At the r²SCAN level, Ba<sub>2</sub>AcNbO<sub>6</sub> (barium actinium niobium oxide) in Fm-3m shows a magnetic moment of 0.0 μB/atom.
At the r²SCAN+rVV10 level, AcZn2GeSi in P4/nmm shows a shear modulus of 29 GPa and a Young modulus of 78 GPa.
According to r²SCAN, Eu<sub>2</sub>BeGe<sub>3</sub> (europium beryllium germanide) in P6/mmm has a volume of 21 Å3/atom.
According to r²SCAN+U, Na<sub>7</sub>Fe<sub>2</sub>O<sub>2</sub>Cl<sub>9</sub> in C2/m has a volume of 22 Å3/atom.
According to r²SCAN, NaEuZn<sub>3</sub>O<sub>5</sub> (sodium europium zinc oxide) in R3m has a volume of 13 Å3/atom.
At the r²SCAN level, NbGaSi (niobium gallium silicide) in C2/c shows a bulk modulus K of 159 GPa.
According to r²SCAN+U, spinel CoFe<sub>2</sub>O<sub>4</sub> has a bipolar splitting of 0.84 eV.
At the GGA-PBE level, TaAl<sub>3</sub>B<sub>5</sub> (tantalum aluminum boride) in P-3m1 shows a ρ of 5.65 g/cm³, a signed distance to the hull of all other phases (positive above) of 32 meV/atom, a cohesive energy of 5.73 eV per atom and a density of states at the Fermi level of 0.25 per eV per atom.
At the r²SCAN level, V<sub>2</sub>SF<sub>2</sub> in R3m shows a ρ of 4.17 g/cm³, a signed distance to the hull of all other phases (positive above) of 172 meV/atom and a cohesive energy of 4.99 eV per atom.
According to GGA-PBE, NaScTe2 in R-3m has a ρ of 4.58 g/cm³, a signed distance to the hull of all other phases (positive above) of -72 meV/atom and a cohesive energy of 3.70 eV per atom.
According to r²SCAN, NaPdH<sub>3</sub> (sodium palladium hydride) in Pm-3m has a ρ of 4.81 g/cm³, a signed distance to the hull of all other phases (positive above) of -49 meV/atom, a cohesive energy of 2.74 eV per atom and a density of states at the Fermi level of 0.11 per eV per atom.
At the r²SCAN level, ScZr<sub>2</sub>Sb (scandium zirconium antimonide) in P4<sub>2</sub>/mmc shows a shear modulus of 40 GPa and a Young modulus of 106 GPa.
At the rev-vdW-DF2 level, BaBe4As2Se2 in Amm2 shows a volume of 21 Å3/atom.
According to r²SCAN, CaCo2Ni2B4 in P42mc (no spin) has a bulk modulus K of 216 GPa.
At the r²SCAN level, α-CsCl shows a formation energy per atom of -2.2 eV per atom. In experiments on CsCl (Pm-3m), the formation enthalpy is -442 kJ/mol (298 K).
At the r²SCAN level, LiCuSe (lithium copper selenide) in F-43m shows a magnetic moment of 0.0 μB/atom.